Task: estimate the r²SCAN result for one additional C atom incorporated in an amorphous Ta₇₅Si₂₅ matrix (averaged over supercells, most stable site in each) (remark: a most stable site has a host atom moved to another place, and a lower one may have been missed; a learned potential made the glass).
Answer: shortest C–host distance 2.14 Å and coordination of C 6